First-principles data

1. CaIrCu (Imma): PET-OMAD-S (machine-learned potential) G_VRH 55.38 GPa, polycrystalline Young's modulus (Hill) 144.3 GPa, polycrystalline Poisson's ratio ν (Hill average) 0.303, longitudinal sound velocity vl (polycrystalline) 4.457 km/s, isotropic aggregate VS 2.371 km/s, Debye temperature from elastic constants 309.1 K